DFT results

wurtzite aluminium nitride, Ru on the Al site, charge 0, spin 1/2, about C1 symmetry, nucleus: Al with 4 N at 1.86 to 1.89 Å, 3.21 Å from the atom with the most spin by r²SCAN on HSE06 geometries (remark: the isotropic part lacks core polarization) -> isotropic ²⁷Al HFCC 25.2 MHz, ²⁷Al anisotropic hyperfine constant b (A∥ = a + 2b) 1.76 MHz
α-aluminium oxide, interstitial Ta atom, charge 0, spin 1/2, about C1 symmetry, nucleus: Al with 5 O at 1.79 to 2.05 Å, 2.31 Å from the atom with the most spin by PBEsol on HSE06 geometries (remark: the isotropic part lacks core polarization) -> isotropic ²⁷Al HFCC -28.4 MHz, ²⁷Al anisotropic hyperfine constant b (A∥ = a + 2b) 0.62 MHz